Y8Bi2Te3S3 in C2/m by WC => density of electronic states g(E) within roughly 0.4 eV on either side of the Fermi level 0.418 states/eV per atom
HgMoNi2 in P4/mmm, tetragonal by optB88-vdW => density of electronic states g(E) within roughly 0.4 eV on either side of the Fermi level 0.757 states/eV per atom
Ir3Ge in I4/mcm, neutral Ir vacancy (13-fold site), 32-atom cell by BLYP => density of electronic states g(E) within roughly 0.4 eV on either side of the Fermi level 0.737 states/eV per atom
enargite-type Cu3SbS4, Bi on the S site (Bi_S) (site 3 of 3), 1 in 16 by LDA => density of electronic states g(E) within roughly 0.4 eV on either side of the Fermi level 0.418 states/eV per atom
Mg5Y in R32, rhombohedral, neutral C interstitial (C_i), 24-atom cell by LAK => density of electronic states g(E) within roughly 0.4 eV on either side of the Fermi level 0.502 states/eV per atom
RuNiGaAl in Pmmm, orthorhombic, Sn on the Al site (Sn_Al), 25% Sn by HSE06 => density of electronic states g(E) within roughly 0.4 eV on either side of the Fermi level 0.277 states/eV per atom
Hf2ZrTi3N6 in P3m1, trigonal, vanadium on the Hf site (site 2 of 2), 1 in 8 by PBEsol (remark: doubtful: the average over energy may be far from the value at the Fermi level itself, and can even change the other way) => density of electronic states g(E) within roughly 0.4 eV on either side of the Fermi level 0.339 states/eV per atom
RuAgO3 in Pmmm, orthorhombic, neutral vacant O site (Va_O) (2-fold site), 30-atom cell by PBEsol => density of electronic states g(E) within roughly 0.4 eV on either side of the Fermi level 0.630 states/eV per atom
In6NSb2PAs2 in Cm, monoclinic by MS-PBEl => density of electronic states g(E) within roughly 0.4 eV on either side of the Fermi level 0.133 states/eV per atom
ordered Ta7W0.5Mo0.5 in P4/mmm, tetragonal, neutral vacant Ta site (Va_Ta) (site 1 of 5), 32-atom cell by HSE06 => density of electronic states g(E) within roughly 0.4 eV on either side of the Fermi level 0.934 states/eV per atom
NbRuCoAg in Pmmm, orthorhombic by vdW-DF-cx => density of electronic states g(E) within roughly 0.4 eV on either side of the Fermi level 0.748 states/eV per atom, maximum site-projected spin moment 0.715 μB
VRh in P4/mmm, tetragonal, Ru on the vanadium site (Ru_V), 1 in 16 by PBEsol => density of electronic states g(E) within roughly 0.4 eV on either side of the Fermi level 1.026 states/eV per atom, degree of spin polarisation around EF 0.31 %, net spin magnetization integrated over the cell 0.304 μB, maximum site-projected spin moment 0.165 μB